Calculated properties

crystal & system & functional & remark & lowest-energy charge state over the entire Si0.25Ge0.75 bandgap [e] \\
\hline
vacant O site near the interface between SiO2 and relaxed Si0.25Ge0.75(001) & 4.0 Å into the amorphous SiO2 from interface 1, at a site bonded to 2 Si & HISS & one site in one model; shallow levels aren't counted & 0.00 \\